DFT results

r2SCAN meta-GGA predicts that Be on Al's site next to Te on As's site in zinc-blende AlAs [F-43m] (charge 0) (remark: such values missed their lab check, which had only other elements; one k-point can split like atoms by about 0.3 eV) has an initial-state EB(defective) − EB(pristine) for Al 2p, averaged over 3 atoms 3.4 Å from the defect center of 0.24 eV, an initial-state EB(defective) − EB(pristine) for Al 2p, averaged over 5 atoms 4.1 Å from the defect center of -0.04 eV and an initial-state EB(defective) − EB(pristine) for Al 2p, averaged over 3 atoms 4.9 Å from the defect center of -0.12 eV.

DD-r2SCAN gives a V(Hf)-W(Hf) pair in monoclinic hafnium oxide [#14] (total spin moment of 1 μB in the -1 charge state and 0 μB in the -2 charge state) (remark: one charge is never the lowest (negative U); the host also self-traps holes; such barriers missed their lab check, and real ones can be far lower) a ΔEb for h⁺ capture (Marcus), initial charge state -2 of 0.03 eV.

r2SCAN meta-GGA gives single hydrogen atom at an oxygen vacancy site in a-SnO2 (charge: +1, H–Sn bonds: 1.73 Å and 1.92 Å, nearest O to H: 2.36 Å) (remark: a learned potential made the glass; this method's wavenumbers just missed their lab check) a maximum harmonic vibrational wavenumber of H of 1908 cm^-1 and a QB(H) of -0.39 e.

DD-r2SCAN predicts that Be on Al's site next to a vacancy of N in wurtzite AlN [P63mc] (net spin 0 μB at charge +2 and 1 μB at charge +1) (remark: such barriers missed their lab check, and real ones can be far lower) has a Marcus barrier for electron capture in charge state +2 of 1.97 eV, a hole capture barrier Eb (classical, CCD, initial charge state q = +1) of 0.12 eV and a ΔEb for h⁺ capture (Marcus), initial charge state +1 of 0.09 eV.

optB86b-vdW on r2SCAN geometries predicts that Al diffusion via vacancies in hexagonal niobium diboride (NbB2) [#191] (on the Nb sublattice, in a pair with one Nb vacancy) (remark: not checked against measurements; activation energies built on it missed their lab check) has an Em in the (001) plane of 5.10 eV, an upper bound on the barrier to 3D long-range migration, Em of 8.02 eV and a highest transition-state energy among the impurity hops, referenced to the ground-state impurity–vacancy complex of 1.22 eV.

r2SCAN+rVV10 predicts that ferroelectric orthorhombic (Pca2_1) Hf0.5Zr0.5O2(001) sandwiched between short-circuited Si-terminated CoSi2(001) electrodes (8 cation planes thick, ordered alloy, fluorite-type CoSi2 strained to fit the film, abrupt single-domain model, polarization counted from cubic fluorite, with 1/2 O removed and 1/2 F added for each outermost cation at its top interface, polarized away from the top interface) (remark: not checked against measurements; the electrode is strained by up to 5.1%) has a Pz(film center)/Pz(bulk) of 105 %.

GGA-PBEsol predicts that polar orthorhombic (Pca21) Hf0.5Zr0.5O2 with Mg on 6.25% of the cation sites and compensating vacancies on 3.12% of the O sites ((111) film at 0% biaxial strain, one quasi-random Hf15Zr15Mg2O62 cell, uniform polarization reversal with the polar and spacer layers swapping roles) (remark: the same calculation in r2SCAN+rVV10 missed its lab check; real films switch at far lower fields) has an ideal coercive field from the steepest point of the switching energy profile, forward of 9.2 MV/cm and a backward-switching intrinsic Ec, from the steepest gradient of the energy–polarization path of 4.4 MV/cm.

r2SCAN meta-GGA predicts that an O atom (bonded to 1 In, 1 Ga and 1 Zn; 3.14 Å from the defect) at an O vacancy (charge 0; the missing O was bonded to 2 In and 1 Ga; nearest metals Ga at 1.5 Å, In at 1.7 Å, In at 2.2 Å, Ga at 3.3 Å and Ga at 3.5 Å) in non-crystalline In–Ga–Zn oxide with [In]:[Ga]:[Zn] = 1:1:2 (remark: such values missed their lab check; a learned potential made the glass) has a nuclear quadrupole coupling constant C_Q of ¹⁷O of 5.17 MHz and a ηQ of 0.35.